{"formula": "orthorhombic Sb₂S₃", "case": "Ni dopant on a Sb site (Ni_Sb) (5-fold site), 1 of 16 replaced", "xc": "PBEsol", "M_tot per cell [Bohr magnetons]": 1, "maximum spin magnetic moment on a single atom [Bohr magnetons]": 0.542}
{"formula": "Al₃Co₄Hf", "sg": "P4/mmm, #123", "case": "neutral Co-on-Hf antisite (Co_Hf), simulation box of 32 atoms", "xc": "PBEsol", "remark": "doubtful", "M_tot per cell [Bohr magnetons]": 5.666}
{"formula": "CoIr₇", "sg": "Fm-3m, #225", "case": "Rh dopant on a Co site (Rh_Co), 1 of 4 replaced", "xc": "HSE06", "remark": "doubtful", "M_tot per cell [Bohr magnetons]": 9.224}
{"formula": "Ga3SiCN3", "sg": "Pm", "case": "neutral N-on-Ga antisite (site 1 of 3), 32-atom cell", "xc": "MS-B86bl", "M_tot per cell [Bohr magnetons]": 2, "maximum spin magnetic moment on a single atom [Bohr magnetons]": 0.812}
{"formula": "Ti₂FeO₅", "sg": "P-1, #2", "case": "neutral O vacancy (V_O) (next to 1 Fe and 3 Ti), simulation box of 32 atoms", "xc": "MS0", "M_tot per cell [Bohr magnetons]": 0.000, "maximum spin magnetic moment on a single atom [Bohr magnetons]": 3.629}
{"formula": "ordered ZnSe₀.₇₅Te₀.₂₅", "sg": "Amm2, #38", "case": "neutral Zn-on-Te antisite (Zn_Te), simulation box of 32 atoms", "xc": "PBEsol", "remark": "doubtful: the moment doesn't fit the electron count, so bands are partly filled on this k-mesh", "M_tot per cell [Bohr magnetons]": 1.778, "maximum spin magnetic moment on a single atom [Bohr magnetons]": 0.201}
{"formula": "ZrLa₂O₅", "sg": "Cmcm, #63", "case": "neutral La vacancy (V_La), simulation box of 32 atoms", "xc": "AM05", "M_tot per cell [Bohr magnetons]": 1, "maximum spin magnetic moment on a single atom [Bohr magnetons]": 0.590}
{"formula": "Cu₅Co₆Ru₃", "sg": "P3m1, #156", "case": "Rh dopant on a Co site (Rh_Co) (site 5 of 6), dopant: Rh, 5.56%", "xc": "r2SCAN", "remark": "doubtful", "M_tot per cell [Bohr magnetons]": 32.35}
{"formula": "AlPtMnTi", "sg": "F-43m, #216", "case": "Co dopant on a Pt site (Co_Pt), 1 of 8 replaced", "xc": "r2SCAN", "M_tot per cell [Bohr magnetons]": 5, "maximum spin magnetic moment on a single atom [Bohr magnetons]": 4.073}
{"formula": "CoMg₂H₅", "sg": "P4/nmm, #129", "case": "neutral Mg-on-Co antisite (Mg_Co), simulation box of 32 atoms", "xc": "PBEsol", "remark": "doubtful: the moment doesn't fit the electron count, so bands are partly filled on this k-mesh", "M_tot per cell [Bohr magnetons]": 0.556, "maximum spin magnetic moment on a single atom [Bohr magnetons]": 0.133}
{"formula": "Li₂BF₅", "sg": "Fddd, #70", "case": "Si dopant on a B site (Si_B), 1 of 4 replaced", "xc": "r2SCAN", "M_tot per cell [Bohr magnetons]": 1, "maximum spin magnetic moment on a single atom [Bohr magnetons]": 0.293}
{"formula": "V₅S₈", "sg": "C2/m, #12", "case": "Br dopant on a S site (Br_S) (site 2 of 3), 1 of 16 replaced", "xc": "r2SCAN", "M_tot per cell [Bohr magnetons]": 19, "maximum spin magnetic moment on a single atom [Bohr magnetons]": 2.000}